monoclinic SnGe$_{11}$ in #8, substitutional bismuth impurity at the tin site, site fraction 1/4 by r2SCAN -> electronic density of states near the Fermi level (within about 0.4 eV) 0.138 states/eV per atom